Calculated properties

compound  case  method  remark  electric quadrupole interaction constant C_Q(⁶⁷Zn) [MHz]
InGaZnO<sub>4</sub> (amorphous, quench rate = 3 K/ps)  Zn atom (bonded to 4 O; 2.54 Å from the defect) at an O vacancy (charge +2; the missing O was bonded to 1 In, 1 Ga and 2 Zn; nearest metals Ga at 1.9 Å, In at 2.1 Å, Zn at 2.5 Å, Zn at 2.5 Å and In at 3.7 Å)  LAK on r2SCAN geometries  such values missed their lab check; a learned potential made the glass  43.2